DFT (r2SCAN) predicts that BaSn2Zn [No. 63] has a wavelength (dip in reflectance) of 480 nm and a reflectance (dip in reflectance) of 47 %.

r²SCAN+U gives Cs2MnV2O6Br2 [Cmm2] a mean spins with what they induce (Mn) of 5 μB.

DFT (r2SCAN) gives LiO8ScW2 [No. 15] an electron mass (at 16° from the normal to the ab plane) of 2.1 m_e, an electron mass (along b) of 3.4 m_e and an electron mass (at 16° from a) of 6.0 m_e.

DFT (r2SCAN) gives Cd2MgO8P2 [No. 2] an energy above hull of 32 meV/atom, a cohesive energy of 4.85 eV/atom and a density of 4.48 g/cm³.

r²SCAN+rVV10 predicts that C21H17NO [No. 4] has an energy above hull of 156 meV/atom, a cohesive energy of 5.29 eV/atom and a density of 1.39 g/cm³.

r²SCAN+rVV10 predicts that Ag2Cl8CsNb [No. 2] has a theoretical band gap of 0.39 eV.

DFT (r2SCAN) predicts that Bi13O20 [No. 197] has a mean Bader charge (Bi) of 1.89 e and a mean Bader charge (O) of -1.23 e.

r²SCAN+rVV10 gives Br6Cd3Hg3Sb2 [No. 164] a nearest neighbours (Hg–Sb) of 2.67 Å and a nearest neighbours (Cd–Br) of 2.70 Å.

DFT (r2SCAN) gives Na5O10P3 [No. 15] a shear modulus of 24.2 GPa, a Young's modulus of 61.3 GPa, a Poisson ratio of 0.26, a density of 2.64 g/cm³, a hydrostatic bulk modulus of 41.8 GPa and a universal anisotropy index of 0.82. Experiment gives Na5O10P3 (phase not stated) a density of 2.52 g/cm³.

DFT (r2SCAN) predicts that F8K2Np [No. 139] has a net magnetic moment of 0.09 μB/atom.

r²SCAN+rVV10 predicts that Ba3Pt2Sb3 [No. 63] has an electrons per atom (filled shells, Sb 5p) of 4.1 and a band centre from the Fermi level (filled shells, Sb 5p) of -2.45 eV.

DFT (r2SCAN) predicts that CoSnZn [No. 63] has a log moment slope with log volume of 3.31 and a hydrostatic bulk modulus of 110 GPa.